DFT results

| Crystal | Symmetry | System | Functional | Result |
|---|---|---|---|---|
| SrBiO$_{3}$ | P2$_{1}$/c, monoclinic | temperature: 900, bands: hse06, doping: 19 | Boltzmann transport at a constant relaxation time (r2SCAN's bands fitted to HSE06's, with spin-orbit coupling) | S (p = 10¹⁹ cm⁻³, T = 900 K, constant τ) 539 μV/K; m*$_{cond}$ (10¹⁹ holes/cm³, 900 K) 0.93 m_e; p-type complexity factor N$_{v}$*K* at 900 K and p = 10¹⁹ cm⁻³ 3.6; p-type power factor maximised over carrier concentration at 900 K for a 10 fs scattering time 62.6 μW/(cm K²); maximum p-type power factor along the best axis at 900 K (τ = 10 fs) 76.4 μW/(cm K²); best-to-worst-axis S²σ ratio at 900 K, at the hole concentration that maximizes the best-axis S²σ 1.4 |
| ScAlCO | R$\bar{3}$m, rhombohedral | temperature: 300 | Boltzmann equation in PET-MAD, on a structure that the potential relaxed and DFT didn't | κ$_{C}$/(κ$_{P}$ + κ$_{C}$) at room temperature (phonon BTE, ML potential) 0.87 %; 4ph share of the total scattering rate of heat-carrying phonons at room temperature (phonon BTE with an ML potential) 6.1 %; phonon mean free path at which the normalized cumulative κ$_{L}$ reaches 0.5 (BTE with an MLFF, T = 300 K) 39.3 nm; lattice contribution to the a-axis thermal conductivity at room temperature (MLFF + BTE) 32.90 W/(m K); lattice thermal conductivity κ$_{b}$ at room temperature from BTE calculations with an ML potential 32.90 W/(m K); lattice thermal conductivity along the c axis at room temperature (BTE, MLIP) 16.54 W/(m K) |
| chalcopyrite MgGeAs$_{2}$ | - | temperature: 300, mass of: Mg, mass: 107.9 | Boltzmann equation in r2SCAN, with Mg's mass set to 107.9 | coherence fraction κ$_{C}$/(κ$_{P}$ + κ$_{C}$) at room temperature from r2SCAN BTE calculations with one element's mass modified 0.97 %; r2SCAN BTE 4ph share of heat-carrying phonon scattering at room temperature with mass substitution on one element 9.0 %; mean free path Λ$_{50}$ at which the normalized cumulative κ$_{lat}$ reaches 0.5 (r²SCAN BTE, one element's mass modified, T = 300 K) 215.5 nm; lattice thermal conductivity along the a axis at room temperature from the Boltzmann transport equation in r2SCAN with the atomic mass of one element changed 10.37 W/(m K); b-axis lattice thermal conductivity at room temperature (BTE, r2SCAN) with the atomic mass of one element changed 10.37 W/(m K); phonon thermal conductivity in the c direction at room temperature from the BTE with r2SCAN force constants and one element assigned a different mass 10.64 W/(m K) |
| SrLaMgRuO6 | Pc | - | r²SCAN | net magnetization 0.0 μ_B/atom |
| Sr$_{3}$Nb$_{2}$O$_{8}$ | R$\bar{3}$m, rhombohedral | - | HSE06 | theoretical smallest direct gap 5.86 eV |
| 4H-SnS2 | P63mc | - | optB86b-vdW | V/N 23 Å^3/atom |
| Sc$_{2}$TeS$_{2}$ | Fddd, orthorhombic | temperature: 300 | r²SCAN | lattice contribution to the c-axis thermal conductivity at room temperature from Boltzmann transport theory at the r2SCAN level 3.38 W/(m K) |
| MoAl$_{3}$ | Immm, orthorhombic | - | r²SCAN | shear modulus 97 GPa; elastic modulus 239 GPa |
| NaGdPd$_{2}$F$_{8}$ | I422, tetragonal | - | r²SCAN | bulk modulus B 72 GPa |
| Sc$_{2}$NiS | R$\bar{3}$m, rhombohedral | start: r²SCAN | G₀W₀@r2SCAN | excited-electron lifetime at 2 eV from one-shot GW 5.3 fs; electron IMFP at 2 eV (G0W0) 1.03 nm; inelastic lifetime τ of 2 eV holes in the G0W0 approximation 6.0 fs; inelastic mean free path (IMFP) of 2 eV holes from G₀W₀ 0.5 nm; electron IMFP at 5 eV (G0W0) 0.5 nm |
| CaGaGe | P3m1, trigonal | - | rev-vdW-DF2 | net magnetization 0.0 μ_B/atom |
| Sn$_{3}$SbTe$_{2}$ | Immm, orthorhombic | - | r2SCAN+rVV10 | ΔE$_{f}$ -0.2 eV/atom |